Within transition-state theory on RPBE with r2SCAN+rVV10's prefactor, Ag/Au(100) (single adatom) (remark: the same calculation in r2SCAN+rVV10 missed its lab check on barriers) is found to have a single-path hopping rate in the most favorable direction at 25 °C of 72000 s⁻¹, a single-path hopping rate in the most favorable direction at 100 °C of 2.4e+06 s⁻¹, a single-path hopping rate in the most favorable direction at 250 °C of 1.3e+08 s⁻¹ and a single-path hopping rate in the most favorable direction at 400 °C of 1.2e+09 s⁻¹. Within transition-state theory on PBEsol with r2SCAN+rVV10's prefactor, an adsorbed Ti monomer on compressively strained Pt(111) (3%, biaxial) (remark: not checked against measurements) is found to have a single-path hopping rate in the most favorable direction at 25 °C of 2.1e+09 s⁻¹, a single-path hopping rate in the most favorable direction at 100 °C of 9.6e+09 s⁻¹, a single-path hopping rate in the most favorable direction at 250 °C of 5.5e+10 s⁻¹ and a single-path hopping rate in the most favorable direction at 400 °C of 1.4e+11 s⁻¹. Within transition-state theory on RPBE with r2SCAN+rVV10's prefactor, an adsorbed Ti monomer on compressively strained Ir(111) (3%, biaxial) (remark: not checked against measurements) is found to have a single-path hopping rate in the most favorable direction at 25 °C of 1.1e+07 s⁻¹, a single-path hopping rate in the most favorable direction at 100 °C of 1.4e+08 s⁻¹, a single-path hopping rate in the most favorable direction at 250 °C of 2.5e+09 s⁻¹ and a single-path hopping rate in the most favorable direction at 400 °C of 1.3e+10 s⁻¹. a single Ni adatom on Al(100) was studied in transition-state theory on r2SCAN+rVV10 (remark: this method missed its lab check on barriers; the adatom is metastable, as it's lower once it enters or rearranges the surface; the prefactor is assumed, and may be tenfold off), where its single-path hopping rate in the most favorable direction at 25 °C equals 1.9e+06 s⁻¹, its single-path hopping rate in the most favorable direction at 100 °C equals 4.9e+07 s⁻¹, its single-path hopping rate in the most favorable direction at 250 °C equals 2.1e+09 s⁻¹ and its single-path hopping rate in the most favorable direction at 400 °C equals 1.8e+10 s⁻¹.